{"compound": "alpha-Al2O3", "space_group": "R-3c", "system": "K on Al's site, charge -2, K relaxed off the site", "method": "DFT-r2SCAN", "potassium–oxygen separation (3 closest O atoms neighbouring K or its initial position) [angstrom]": 2.16, "longitudinal force constant between K and each of the 3 nearest O atoms neighboring it or its starting site [eV/Å²]": 11.8, "K–O distance (4th to 6th nearest O among the neighbors of K and of its initial site) [angstrom]": 2.50, "radial force constant for the 4th to 6th shortest K–O contacts (counting O atoms neighbouring K or its unrelaxed site) [eV/Å²]": 2.4}